DFT results

crystal & space group & method & modulus of rigidity (Hill average) [GPa] & Hill Young's modulus E$_H$ [GPa] & elastic tensor component C$_{11}$ [GPa] & elastic tensor component C$_{12}$ [GPa] & elastic tensor component C$_{13}$ [GPa] & elastic tensor component C$_{33}$ [GPa] \\
\hline
AlB$_4$P$_4$Sb & I-4 & PET-OMAD-S (machine-learned potential) & 88.85 & 217.0 & 235.0 & 66.30 & 85.89 & 221.2 \\
InBiS$_2$ & R3m & PET-OMAD-S (machine-learned potential) & 15.95 & 41.87 & 56.90 & 25.42 & 27.19 & 62.86 \\